Computed values

rev-vdW-DF2 gives a thin (101̄0)-oriented layer of zirconium mononitride (ZrN) (thickness ≈ 8 Å, Ta substituted for the outermost Zr) a work function Φ of 4.03 eV.
PBE gives ordered In₀.₅Ga₀.₅As₀.₅Sb₀.₅ [P3m1, #156] a near-Fermi-level density of states (DOS, window half-width ≈ 0.4 eV) of 0.133 states/eV per atom.
LDA gives a two-dimensional crystal of Zn₂PBr [R3m, #160] (4-layer slab) (remark: doubtful) a work function Φ of 4.26 eV.
PBEsol gives LaThRu₆B₄ [P6/mmm, #191] a stiffness matrix element C33 of 376.6 GPa, a stiffness matrix element C44 of 92.97 GPa, a largest normal-mode wavenumber at the simulation cell's Brillouin-zone center of 697.1 cm⁻¹, a mixing energy relative to ThRu₃B₂ and LaRu₃B₂ in the P6/mmm structure of -0.490 meV per atom, a ν_H of 0.309 and a v_L (polycrystal) of 5.968 km/s.
PBEsol predicts that a thin (112̄0)-oriented layer of dicalcium nitride (Ca₂N) (thickness ≈ 9 Å, Mg substituted for the outermost Ca) has a work function Φ of 3.25 eV.
PBEsol gives PbCdSe₂ [Pmn2₁, #31] a bulk modulus B_0 of 47 GPa.
SevenNet-0 (machine-learned potential) predicts that Cs2Pb2I3ClBr2 [Fmmm] has a heat of formation of -1.31 eV per atom.
PBE gives ordered AlP₀.₆As₀.₄(112̄0) [R3m, #160] (film 5.9 angstroms in thickness) an ionization energy of 5.45 eV.